HSE03 gives neutral tellurium on the sulfur site in Hf₃S₂Se₂Te₂ [C2] (simulation box of 27 atoms) a computed widest gap near the Fermi level of 0.468 eV and a computed gap between filled and empty levels of 0.468 eV.
r2SCAN+rVV10 gives a neutral sodium vacancy defect in ilmenite-type sodium manganese trichloride (simulation box of 30 atoms) a computed widest gap near the Fermi level of 3.011 eV and a computed gap between filled and empty levels of 0.000 eV.